Simulation summary

scalar-relativistic MP2 gives an isolated pair of neutral Sn and Xe atoms (lowest electronic state found, classical scattering by the repulsive part of the potential, by centre-of-mass energy) (remark: not checked against measurements) a momentum-transfer cross section at 100 eV of 6.04 Å² and a momentum-transfer cross section at 300 eV of 3.79 Å².
ωB97M-V/SMD//B3LYP-D4 gives the second transition state in the aqueous cleavage of the Ge-N bond of Ge(OH)3-NH2 (a cluster model of the oxidised surface of a nitride of Ge) by HF (3 further explicit waters, etchant at 1 mol/L, associative path; at this point: Ge-N breaks) (remark: a structure keeps a stray imaginary mode) a WBI of the Ge–N bond to the leaving group of 0.08, a q<sub>IAO</sub>(central Ge) of 1.81 e and a q<sub>IAO</sub>(leaving N) of -0.85 e.
r2SCAN predicts that an In atom (neighbours O at 2.11, 2.12, 2.15, 2.16, 2.21 and 2.43 Å; nearest metal Ga at 2.94 Å; 4.99 Å from the defect) at an O vacancy (charge +1; the missing O was bonded to 1 In and 2 Ga; nearest metals Ga at 1.7 Å, In at 1.9 Å, Ga at 2.6 Å, Ga at 3.3 Å and In at 3.4 Å) in indium gallium oxide (amorphous, 1 In per 1 Ga) (remark: a learned potential made the glass; this form is never the stable one in HSE06) has a local s spin magnetization inside the PAW sphere of 0.002 electrons, a p contribution to the atom's net spin in its projector augmented-wave (PAW) sphere of 0.001 electrons and an atomic d spin population ρ<sub>d</sub> within the PAW radius of 0.001 electrons.
PBEsol ΔSCF on r2SCAN+rVV10 geometries predicts that a surface Mo atom (bonded to 14 Mo; 3.4 Å below the surface's top heavy atom; one of 16 alike) of Mo(110)-(2×1) with 0.5 ML of O in threefold hollow sites has a Mo 3d5/2 core-level binding energy relative to E<sub>F</sub> (calibrated against one experimental peak) of 227.98 eV and a Mo 3d5/2 CLS relative to the substrate component of 0.08 eV.
rev-vdW-DF2 predicts that H adsorbed on Al/Sc-terminated Al<sub>3</sub>Sc(111) (1.1 H/nm², most stable site) has a lowest of the three vibrational frequencies of H (host atoms fixed) of 722 1/cm, a H local vibrational mode (LVM) frequency, middle of three, host frozen of 858 1/cm and a ν<sub>max</sub>(H) (highest of 3 modes, fixed host) of 1078 1/cm.
HSE06 on r2SCAN geometries predicts that a Zn atom (bonded to 5 O; 3.22 Å from the defect) at an O vacancy (charge +2; the missing O was bonded to 1 In, 1 Ga and 1 Zn; nearest metals Ga at 2.2 Å, In at 2.3 Å, Zn at 2.3 Å, Zn at 2.7 Å and Zn at 3.2 Å) in a-InGaZnO<sub>4</sub> obtained at a quenching rate of 3 K ps⁻¹ (remark: such values missed their lab check; a learned potential made the glass) has a C_Q(⁶⁷Zn) of -11.5 MHz.
RPBE gives interstitial O at the asymmetric 70° grain boundary (10 -6 -4 1)/(8 -6 -2 -9) in hcp Ru (site ranked 11 of 137 from the most stable by a learned potential, 0.99 solute atoms per nm²) (remark: not checked against measurements) an energy change on moving the solute from its most stable site in bulk Ru to this site (negative if bound) of -2.05 eV.
optB88-vdW//rev-vdW-DF2 predicts that an adlayer of atomic I on Si-terminated tetragonal WSi2(112) (1.24 nm² cell) (remark: not checked against measurements; the surface itself rearranges) has an average formation energy per adsorbate with respect to I2 gas, 5.6 adsorbates/nm² of -1.44 eV, an average formation energy per adsorbate with respect to I2 gas, 6.4 adsorbates/nm² of -1.31 eV, an average formation energy per adsorbate with respect to I2 gas, 7.2 adsorbates/nm² of -1.22 eV, an average formation energy per adsorbate with respect to I2 gas, 8.0 adsorbates/nm² of -1.10 eV, an average formation energy per adsorbate with respect to I2 gas, 8.8 adsorbates/nm² of -0.89 eV and an average formation energy per adsorbate with respect to I2 gas, 9.6 adsorbates/nm² of -0.72 eV.
r2SCAN+rVV10 on rescaled rev-vdW-DF2 geometries predicts that Ga in place of one Nb atom 2.2 Å below the Nb(110) surface (remark: the same calculation in rev-vdW-DF2 missed its lab check on pure metals) has a substitutional incorporation energy (Ga source: gaseous GaH<sub>3</sub> minus 3/2 H<sub>2</sub>, Nb sink: crystalline Nb) of -2.10 eV and a segregation energy relative to the equivalent site 4.6 Å below the surface (negative if this site is favored) of 0.36 eV.
r2SCAN gives vacancy-compensated Al-doped Pca2₁ Hf<sub>0.5</sub>Zr<sub>0.5</sub>O<sub>2</sub>, Al on 6.25% of cation sites and vacancies on 1.56% of O sites ((111) film, in-plane biaxial strain +1%, a single quasi-random Hf<sub>15</sub>Zr<sub>15</sub>Al<sub>2</sub>O<sub>63</sub> configuration) (remark: not checked against measurements) a unit-cell edge length a of 5.290 Å, a b-axis lattice constant of 5.043 Å and a unit-cell dimension along the c axis of 5.073 Å.
r2SCAN on r2SCAN+rVV10 geometries gives reacted trisilylamine (split into SiH3 (on O) and H6NSi2 (on Hf)) on bare monoclinic HfO2(-111) (coverage 0.76 per nm²) (remark: other products may be lower) a ΔVL on adsorption with respect to the adsorbate-free substrate of -0.11 eV.
ωB97M(2)//PBE0-D3(BJ) predicts that the gas-phase reaction Pt(acac)2 → Pt(acac) + acac (acac: acetylacetonato) (remark: not checked against measurements) has a bond dissociation enthalpy at 298 K of 480.3 kJ/mol.